DFT results

According to transition-state theory on r²SCAN+rVV10, the etch step (*O)3Si(OCH3) + HF(g) + H2O(g) → (*O)3SiF + CH3OH(g) + H2O(g) (HF replacing OCH3, with H2O as the proton's relay) on α-cristobalite SiO2(101) with 4.9 single silanols per nm² (1.63 nm² cell) (remark: this method missed its lab check on barriers) has a decadic logarithm of the barrier-crossing rate constant in s⁻¹ from the adsorbed state at 25 °C of -8.1, a decadic logarithm of the barrier-crossing rate constant in s⁻¹ from the adsorbed state at 250 °C of -0.1 and a decadic logarithm of the barrier-crossing rate constant in s⁻¹ from the adsorbed state at 600 °C of 4.2.
At the transition-state theory on ωB97M-V//r²SCAN+rVV10 with a CCSD(T) cluster correction level, the etch step (*Ge)(*Si)SiF2 + HF(g) + H2O(g) → (*Si)SiF3 + *GeH + H2O(g) (HF breaking the Si-Ge back bond, with H2O as the proton's relay; once the site has reacted with 1 HF) on (100)-(2×1) Si₀.₅Ge₀.₅ with one H on each dimer atom (at a site where one Si atom starts bonded to F at 1.60, F at 1.60, Si at 2.35, Ge at 2.38 Å, 1.22 nm² cell) (remark: r2SCAN+rVV10 missed its lab check on barriers; a lower path may exist; one random arrangement of the alloy) shows a common logarithm of the elementary-step rate constant in s⁻¹ at 25 °C, referenced to the adsorbed state of -11.0, a common logarithm of the elementary-step rate constant in s⁻¹ at 250 °C, referenced to the adsorbed state of -1.6 and a common logarithm of the elementary-step rate constant in s⁻¹ at 600 °C, referenced to the adsorbed state of 3.4.
At the transition-state theory on RPBE//r²SCAN+rVV10 level, the reaction BH2* + H* → BH* + H2(g) (elimination from an adsorbed fragment; the group's H leaves with the other site's H, and its B atom bonds to that site) at two bonded surface atoms (Si-BH2 and Si-H) on Si(110) with all other surface sites terminated by H (1.25 nm² cell) (remark: not checked against measurements; an unconfirmed saddle) shows a base-10 logarithm of the rate constant in s⁻¹ for crossing the activation barrier at 400 °C of 0.8, a base-10 logarithm of the rate constant in s⁻¹ for crossing the activation barrier at 600 °C of 4.0, a base-10 logarithm of the rate constant in s⁻¹ for crossing the activation barrier at 800 °C of 6.0 and a base-10 logarithm of the rate constant in s⁻¹ for crossing the activation barrier at 1000 °C of 7.3.